formula & system & method & remark & result \\
\hline
non-crystalline Ga-Zn oxide of metal composition Ga:Zn = 1:1 & O atom (bonded to 2 Ga and 1 Zn; to 2 Ga and 2 Zn without the defect; 3.04 Å from the defect) at an O vacancy (charge +2; the missing O was bonded to 2 Ga and 1 Zn; nearest metals Zn at 2.5 Å, Ga at 2.9 Å, Ga at 2.9 Å, Zn at 2.9 Å and Ga at 3.1 Å) & DFT-r2SCAN & not checked against measurements; a learned potential made the glass; includes a lasting rearrangement of the glass; without the cell's charged background, about 0.2 eV higher per unit of positive charge; with the core hole its sign may differ & initial-state O 1s core-level shift (CLS) from the mean O binding energy in the defect-free film 0.65 eV; initial-state O 1s core-level shift (CLS) from the same atom's binding energy in the pristine structure -0.41 eV \\
non-crystalline In-Zn oxide of metal composition In:Zn = 2:1 & O atom (bonded to 1 In and 3 Zn; 2.49 Å from the defect) at interstitial H (charge -1; as a hydroxyl; nearest metals Zn at 2.4 Å, Zn at 2.5 Å, Zn at 2.5 Å, Zn at 2.6 Å and In at 3.0 Å) & DFT-r2SCAN & not checked against measurements; a learned potential made the glass; it may ionize in a larger cell; metals trap two of the electrons, and in HSE06 such forms are almost never as stable as charge +1; without the cell's charged background, about 0.2 eV higher per unit of positive charge; with the core hole its sign may differ & initial-state O 1s core-level shift (CLS) from the mean O binding energy in the defect-free film -0.07 eV; initial-state O 1s core-level shift (CLS) from the same atom's binding energy in the pristine structure -0.03 eV \\
amorphous 3:2:1 indium-gallium-zinc oxide & O atom (bonded to 1 In, 1 Ga and 2 Zn; to 1 Ga and 2 Zn without the defect; 2.47 Å from the defect) at an O vacancy holding two H (charge 0; as two H on metals; the missing O was bonded to 2 In, 1 Ga and 1 Zn; nearest metals Zn at 1.7 Å, Ga at 2.0 Å, In at 2.8 Å, In at 2.8 Å and In at 3.2 Å) & DFT-r2SCAN & not checked against measurements; a learned potential made the glass; includes a lasting rearrangement of the glass; with the core hole its sign may differ & initial-state O 1s core-level shift (CLS) from the mean O binding energy in the defect-free film -0.01 eV; initial-state O 1s core-level shift (CLS) from the same atom's binding energy in the pristine structure -0.02 eV \\
amorphous 1:1:2 indium-gallium-zinc oxide & O atom (bonded to 1 In and 2 Ga; 2.74 Å from the defect) at an O vacancy holding one H (charge +1; as H on metal; the missing O was bonded to 1 In, 1 Ga and 2 Zn; nearest metals Ga at 1.8 Å, Zn at 2.2 Å, In at 2.5 Å, Zn at 2.9 Å and Ga at 3.2 Å) & DFT-r2SCAN & not checked against measurements; a learned potential made the glass; without the cell's charged background, about 0.2 eV higher per unit of positive charge; with the core hole its sign may differ & initial-state O 1s core-level shift (CLS) from the mean O binding energy in the defect-free film 0.28 eV; initial-state O 1s core-level shift (CLS) from the same atom's binding energy in the pristine structure 0.05 eV \\
amorphous 2:1:2 indium-gallium-zinc oxide & O atom (bonded to 2 In and 1 Zn; 3.51 Å from the defect) at interstitial H (charge +1; as a hydroxyl; nearest metals Zn at 2.5 Å, Ga at 2.5 Å, Zn at 2.5 Å, In at 2.7 Å and In at 2.7 Å) & DFT-r2SCAN & not checked against measurements; a learned potential made the glass; includes a lasting rearrangement of the glass; without the cell's charged background, about 0.2 eV higher per unit of positive charge; with the core hole its sign may differ & initial-state O 1s core-level shift (CLS) from the mean O binding energy in the defect-free film 0.07 eV; initial-state O 1s core-level shift (CLS) from the same atom's binding energy in the pristine structure -0.21 eV \\
non-crystalline Ga-Zn oxide of metal composition Ga:Zn = 1:5 & O atom (bonded to 1 Ga and 3 Zn; 2.86 Å from the defect) at an O vacancy holding one H (charge +1; as H on metal; the missing O was bonded to 4 Zn; nearest metals Zn at 1.9 Å, Zn at 2.0 Å, Zn at 2.0 Å, Zn at 2.4 Å and Zn at 3.1 Å) & DFT-r2SCAN & not checked against measurements; a learned potential made the glass; without the cell's charged background, about 0.2 eV higher per unit of positive charge; with the core hole its sign may differ & initial-state O 1s core-level shift (CLS) from the mean O binding energy in the defect-free film -0.23 eV; initial-state O 1s core-level shift (CLS) from the same atom's binding energy in the pristine structure 0.14 eV \\
amorphous In-Ga-Zn oxide (In:Ga:Zn = 5:1:3) & O atom (bonded to 1 In, 1 Ga and 2 Zn; 3.03 Å from the defect) at interstitial H (charge -1; as a hydroxyl; nearest metals Zn at 2.3 Å, Zn at 2.4 Å, In at 2.5 Å, Zn at 2.7 Å and Ga at 2.8 Å) & DFT-r2SCAN & not checked against measurements; a learned potential made the glass; the structure isn't a minimum in HSE06; it may ionize in a larger cell; metals trap two of the electrons, and in HSE06 such forms are almost never as stable as charge +1; includes a lasting rearrangement of the glass; without the cell's charged background, about 0.2 eV higher per unit of positive charge; with the core hole its sign may differ & initial-state O 1s core-level shift (CLS) from the mean O binding energy in the defect-free film -0.09 eV; initial-state O 1s core-level shift (CLS) from the same atom's binding energy in the pristine structure -0.36 eV \\
amorphous 5:1:6 indium-gallium-zinc oxide & O atom (bonded to 2 In and 1 Zn; 3.59 Å from the defect) at an O vacancy (charge 0; the missing O was bonded to 1 In and 3 Zn; nearest metals In at 1.8 Å, Zn at 1.9 Å, Zn at 2.1 Å, Zn at 2.7 Å and Zn at 3.7 Å) & DFT-r2SCAN & not checked against measurements; a learned potential made the glass; with the core hole its sign may differ & initial-state O 1s core-level shift (CLS) from the mean O binding energy in the defect-free film 0.25 eV; initial-state O 1s core-level shift (CLS) from the same atom's binding energy in the pristine structure 0.30 eV \\
non-crystalline In-Ga oxide of metal composition In:Ga = 2:1 & O atom (bonded to 4 In; 3.26 Å from the defect) at interstitial H (charge +1; as a hydroxyl; nearest metals In at 2.5 Å, In at 2.6 Å, In at 2.8 Å, Ga at 2.9 Å and In at 3.0 Å) & DFT-r2SCAN & not checked against measurements; a learned potential made the glass; includes a lasting rearrangement of the glass; without the cell's charged background, about 0.2 eV higher per unit of positive charge; with the core hole its sign may differ & initial-state O 1s core-level shift (CLS) from the mean O binding energy in the defect-free film 0.05 eV; initial-state O 1s core-level shift (CLS) from the same atom's binding energy in the pristine structure -0.05 eV \\
amorphous 1:2:1 indium-gallium-zinc oxide & O atom (neighbours Ga at 1.75 Å (which has 3 O), Zn at 1.98 Å (4 O), In at 2.25 Å (6 O); 3.41 Å from the defect) at an O vacancy (charge +2; the missing O was bonded to 2 In and 1 Ga; nearest metals Ga at 2.4 Å, In at 2.4 Å, In at 2.4 Å, Zn at 3.0 Å and In at 3.6 Å) & DFT-r2SCAN & not checked against measurements; a learned potential made the glass; without the cell's charged background, about 0.2 eV higher per unit of positive charge; with the core hole its sign may differ & initial-state O 1s core-level shift (CLS) from the mean O binding energy in the defect-free film 0.60 eV; initial-state O 1s core-level shift (CLS) from the same atom's binding energy in the pristine structure 0.75 eV \\
non-crystalline In-Zn oxide of metal composition In:Zn = 1:3 & O atom (bonded to 1 In and 3 Zn; 2.87 Å from the defect) at an O vacancy holding one H (charge +1; as H on metal; the missing O was bonded to 4 Zn; nearest metals Zn at 1.9 Å, Zn at 2.0 Å, Zn at 2.1 Å, Zn at 2.7 Å and Zn at 3.4 Å) & DFT-r2SCAN & not checked against measurements; a learned potential made the glass; without the cell's charged background, about 0.2 eV higher per unit of positive charge; with the core hole its sign may differ & initial-state O 1s core-level shift (CLS) from the mean O binding energy in the defect-free film 0.19 eV; initial-state O 1s core-level shift (CLS) from the same atom's binding energy in the pristine structure 0.19 eV \\
non-crystalline Ga-Zn oxide of metal composition Ga:Zn = 2:1 & O atom (bonded to 2 Ga and 1 Zn; 2.87 Å from the defect) at interstitial H (charge -1; as H on metal; nearest metals Zn at 1.6 Å, Ga at 1.9 Å, Ga at 2.9 Å, Ga at 2.9 Å and Ga at 3.0 Å) & DFT-r2SCAN & not checked against measurements; a learned potential made the glass; usually not the lowest form at this charge; without the cell's charged background, about 0.2 eV higher per unit of positive charge; with the core hole its sign may differ & initial-state O 1s core-level shift (CLS) from the mean O binding energy in the defect-free film -0.45 eV; initial-state O 1s core-level shift (CLS) from the same atom's binding energy in the pristine structure -0.31 eV \\
amorphous 3:1:1 indium-gallium-zinc oxide & O atom (bonded to 4 In; 2.73 Å from the defect) at interstitial H (charge +1; as a hydroxyl; nearest metals Ga at 2.4 Å, In at 2.6 Å, In at 2.7 Å, Zn at 2.8 Å and In at 3.0 Å) & DFT-r2SCAN & not checked against measurements; a learned potential made the glass; without the cell's charged background, about 0.2 eV higher per unit of positive charge; with the core hole its sign may differ & initial-state O 1s core-level shift (CLS) from the mean O binding energy in the defect-free film 0.70 eV; initial-state O 1s core-level shift (CLS) from the same atom's binding energy in the pristine structure 0.00 eV \\
non-crystalline In-Zn oxide of metal composition In:Zn = 1:5 & O atom (bonded to 1 In and 3 Zn; 3.86 Å from the defect) at an O vacancy holding one H (charge +1; as H on metal; the missing O was bonded to 2 In and 2 Zn; nearest metals Zn at 2.0 Å, In at 2.2 Å, Zn at 2.3 Å, In at 2.4 Å and In at 2.8 Å) & DFT-r2SCAN & not checked against measurements; a learned potential made the glass; without the cell's charged background, about 0.2 eV higher per unit of positive charge; with the core hole its sign may differ & initial-state O 1s core-level shift (CLS) from the mean O binding energy in the defect-free film 0.19 eV; initial-state O 1s core-level shift (CLS) from the same atom's binding energy in the pristine structure 0.11 eV \\
amorphous In-Ga-Zn oxide (In:Ga:Zn = 1:4:1) & O atom (bonded to 3 Ga; 3.68 Å from the defect) at interstitial H (charge +1; as a hydroxyl; nearest metals Zn at 2.4 Å, Ga at 2.6 Å, In at 2.7 Å, Ga at 2.9 Å and Ga at 3.3 Å) & DFT-r2SCAN & not checked against measurements; a learned potential made the glass; without the cell's charged background, about 0.2 eV higher per unit of positive charge; with the core hole its sign may differ & initial-state O 1s core-level shift (CLS) from the mean O binding energy in the defect-free film -0.05 eV; initial-state O 1s core-level shift (CLS) from the same atom's binding energy in the pristine structure -0.02 eV \\
amorphous Ga2O3 (a-Ga2O3) & O atom (bonded to 3 Ga; 1.64 Å from the defect) at an O vacancy (charge +2; the missing O was bonded to 3 Ga; nearest metals Ga at 1.6 Å, Ga at 2.1 Å, Ga at 2.2 Å, Ga at 3.1 Å and Ga at 3.3 Å) & DFT-r2SCAN & not checked against measurements; a learned potential made the glass; includes a lasting rearrangement of the glass; without the cell's charged background, about 0.2 eV higher per unit of positive charge; with the core hole its sign may differ & initial-state O 1s core-level shift (CLS) from the mean O binding energy in the defect-free film 0.18 eV; initial-state O 1s core-level shift (CLS) from the same atom's binding energy in the pristine structure -0.11 eV \\
non-crystalline In-Ga oxide of metal composition In:Ga = 1:5 & O atom (neighbours Ga at 1.84 Å (which has 4 O), Ga at 1.86 Å (4 O), In at 2.15 Å (5 O)), sample 6, generated by quenching, no defect introduced & DFT-r2SCAN & not checked against measurements; a learned potential made the glass & initial-state O 1s core-level shift (CLS) from the mean O binding energy in the defect-free film 0.23 eV \\
non-crystalline In-Ga oxide of metal composition In:Ga = 1:1 & O atom (bonded to 2 In and 1 Ga; 3.01 Å from the defect) at an O vacancy holding one H (charge +1; as H on metal; the missing O was bonded to 3 Ga; nearest metals Ga at 1.7 Å, Ga at 2.0 Å, Ga at 2.3 Å, Ga at 3.3 Å and In at 3.5 Å) & DFT-r2SCAN & not checked against measurements; a learned potential made the glass; without the cell's charged background, about 0.2 eV higher per unit of positive charge; with the core hole its sign may differ & initial-state O 1s core-level shift (CLS) from the mean O binding energy in the defect-free film -0.12 eV; initial-state O 1s core-level shift (CLS) from the same atom's binding energy in the pristine structure 0.24 eV \\
amorphous 1:3:2 indium-gallium-zinc oxide & O atom (bonded to 2 Ga and 1 Zn; 2.93 Å from the defect) at interstitial H (charge -1; as a hydroxyl; nearest metals Ga at 2.3 Å, Zn at 2.4 Å, Zn at 2.7 Å, In at 2.8 Å and Ga at 2.8 Å) & DFT-r2SCAN & not checked against measurements; a learned potential made the glass; metals trap two of the electrons, and in HSE06 such forms are almost never as stable as charge +1; includes a lasting rearrangement of the glass; without the cell's charged background, about 0.2 eV higher per unit of positive charge; with the core hole its sign may differ & initial-state O 1s core-level shift (CLS) from the mean O binding energy in the defect-free film 0.22 eV; initial-state O 1s core-level shift (CLS) from the same atom's binding energy in the pristine structure -0.03 eV \\
non-crystalline In-Ga oxide of metal composition In:Ga = 3:1 & O atom (neighbours Ga at 1.84 Å (which has 5 O), Ga at 2.01 Å (6 O), In at 2.14 Å (5 O), In at 2.33 Å (5 O); 2.84 Å from the defect) at an O vacancy holding one H (charge +1; as H on metal; the missing O was bonded to 4 In; nearest metals In at 2.2 Å, In at 2.4 Å, In at 2.6 Å, In at 2.7 Å and Ga at 2.9 Å) & DFT-r2SCAN & not checked against measurements; a learned potential made the glass; without the cell's charged background, about 0.2 eV higher per unit of positive charge; with the core hole its sign may differ & initial-state O 1s core-level shift (CLS) from the mean O binding energy in the defect-free film 0.34 eV; initial-state O 1s core-level shift (CLS) from the same atom's binding energy in the pristine structure 0.33 eV \\
non-crystalline In-Zn oxide of metal composition In:Zn = 1:2 & O atom (bonded to 1 In and 3 Zn; 3.66 Å from the defect) at interstitial H (charge +1; as a hydroxyl; nearest metals Zn at 2.2 Å, In at 2.5 Å, In at 2.7 Å, Zn at 2.8 Å and Zn at 2.9 Å) & DFT-r2SCAN & not checked against measurements; a learned potential made the glass; without the cell's charged background, about 0.2 eV higher per unit of positive charge; with the core hole its sign may differ & initial-state O 1s core-level shift (CLS) from the mean O binding energy in the defect-free film 0.36 eV; initial-state O 1s core-level shift (CLS) from the same atom's binding energy in the pristine structure 0.16 eV \\
amorphous InGaZnO4 (cooled at 3 K/ps) & O atom (neighbours Ga at 1.78 Å (which has 4 O), Zn at 1.98 Å (4 O), In at 2.08 Å (6 O); 3.25 Å from the defect) at an O vacancy with one H 3.4 Å away (charge -1; as H on metal; the missing O was bonded to 2 Ga and 2 Zn; the metals nearest to the vacant site are Zn at 1.3 Å, Zn at 1.6 Å, Ga at 2.3 Å, In at 2.8 Å and Ga at 3.2 Å) & DFT-r2SCAN & not checked against measurements; a learned potential made the glass; it may ionize in a larger cell; metals trap two of the electrons, and in HSE06 such forms are almost never as stable as charge +1; without the cell's charged background, about 0.2 eV higher per unit of positive charge; with the core hole its sign may differ & initial-state O 1s core-level shift (CLS) from the mean O binding energy in the defect-free film -0.51 eV; initial-state O 1s core-level shift (CLS) from the same atom's binding energy in the pristine structure -0.79 eV \\
amorphous 3:1:2 indium-gallium-zinc oxide & O atom (bonded to 2 In and 2 Zn; 3.30 Å from the defect) at an O vacancy (charge 0; the missing O was bonded to 1 In and 2 Zn; nearest metals Zn at 1.7 Å, Zn at 1.8 Å, In at 1.8 Å, In at 3.2 Å and Ga at 3.5 Å) & DFT-r2SCAN & not checked against measurements; a learned potential made the glass; with the core hole its sign may differ & initial-state O 1s core-level shift (CLS) from the mean O binding energy in the defect-free film -0.03 eV; initial-state O 1s core-level shift (CLS) from the same atom's binding energy in the pristine structure 0.01 eV \\
amorphous In-Ga-Zn oxide (In:Ga:Zn = 4:1:1) & O atom (bonded to 3 In and 1 Ga; 3.37 Å from the defect) at an O vacancy (charge +2; the missing O was bonded to 3 In; nearest metals In at 2.3 Å, In at 2.4 Å, In at 2.8 Å, In at 3.6 Å and In at 3.6 Å) & DFT-r2SCAN & not checked against measurements; a learned potential made the glass; includes a lasting rearrangement of the glass; without the cell's charged background, about 0.2 eV higher per unit of positive charge; with the core hole its sign may differ & initial-state O 1s core-level shift (CLS) from the mean O binding energy in the defect-free film 0.37 eV; initial-state O 1s core-level shift (CLS) from the same atom's binding energy in the pristine structure 0.12 eV \\
amorphous 2:1:3 indium-gallium-zinc oxide & O atom (bonded to 2 In and 2 Zn; 3.15 Å from the defect) at an O vacancy (charge +2; the missing O was bonded to 1 Ga and 3 Zn; nearest metals Zn at 2.3 Å, Zn at 2.4 Å, Zn at 2.6 Å, Ga at 3.0 Å and Zn at 3.4 Å) & DFT-r2SCAN & not checked against measurements; a learned potential made the glass; without the cell's charged background, about 0.2 eV higher per unit of positive charge; with the core hole its sign may differ & initial-state O 1s core-level shift (CLS) from the mean O binding energy in the defect-free film -0.18 eV; initial-state O 1s core-level shift (CLS) from the same atom's binding energy in the pristine structure 0.07 eV \\
amorphous Ga-Zn oxide (Ga:Zn = 1:2) & O atom (bonded to 1 Ga and 3 Zn; 3.79 Å from the defect) at interstitial H (charge -1; as a hydroxyl; nearest metals Zn at 2.3 Å, Zn at 2.4 Å, Zn at 2.6 Å, Zn at 2.7 Å and Ga at 3.0 Å) & DFT-r2SCAN & not checked against measurements; a learned potential made the glass; metals trap two of the electrons, and in HSE06 such forms are almost never as stable as charge +1; includes a lasting rearrangement of the glass; without the cell's charged background, about 0.2 eV higher per unit of positive charge; with the core hole its sign may differ & initial-state O 1s core-level shift (CLS) from the mean O binding energy in the defect-free film -0.16 eV; initial-state O 1s core-level shift (CLS) from the same atom's binding energy in the pristine structure 0.21 eV \\
amorphous In-Ga-Zn oxide (In:Ga:Zn = 2:3:1) & O atom (bonded to 2 In, 1 Ga and 1 Zn; 2.49 Å from the defect) at interstitial H (charge -1; as H on metal; nearest metals Ga at 1.9 Å, Ga at 2.0 Å, In at 2.0 Å, Zn at 2.6 Å and In at 3.3 Å) & DFT-r2SCAN & not checked against measurements; a learned potential made the glass; usually not the lowest form at this charge; without the cell's charged background, about 0.2 eV higher per unit of positive charge; with the core hole its sign may differ & initial-state O 1s core-level shift (CLS) from the mean O binding energy in the defect-free film 0.14 eV; initial-state O 1s core-level shift (CLS) from the same atom's binding energy in the pristine structure -0.12 eV \\
amorphous 2:1:1 indium-gallium-zinc oxide & O atom (bonded to 2 In and 1 Ga; 2.81 Å from the defect) at an O vacancy holding one H (charge -1; as H on metal; the missing O was bonded to 3 In and 1 Zn; nearest metals Zn at 1.7 Å, In at 1.9 Å, In at 2.0 Å, In at 2.4 Å and Ga at 3.7 Å) & DFT-r2SCAN & not checked against measurements; a learned potential made the glass; it may ionize in a larger cell; metals trap two of the electrons, and in HSE06 such forms are almost never as stable as charge +1; without the cell's charged background, about 0.2 eV higher per unit of positive charge; with the core hole its sign may differ & initial-state O 1s core-level shift (CLS) from the mean O binding energy in the defect-free film -0.15 eV; initial-state O 1s core-level shift (CLS) from the same atom's binding energy in the pristine structure 0.03 eV \\
amorphous In-Ga-Zn oxide (In:Ga:Zn = 4:2:3) & O atom (bonded to 3 In and 1 Zn; 3.66 Å from the defect) at an O vacancy holding one H (charge -1; as H on metal; the missing O was bonded to 2 In and 1 Ga; nearest metals In at 1.8 Å, In at 1.8 Å, Ga at 2.1 Å, In at 3.1 Å and Ga at 3.2 Å) & DFT-r2SCAN & not checked against measurements; a learned potential made the glass; it may ionize in a larger cell; metals trap two of the electrons, and in HSE06 such forms are almost never as stable as charge +1; without the cell's charged background, about 0.2 eV higher per unit of positive charge; with the core hole its sign may differ & initial-state O 1s core-level shift (CLS) from the mean O binding energy in the defect-free film -0.24 eV; initial-state O 1s core-level shift (CLS) from the same atom's binding energy in the pristine structure -0.06 eV \\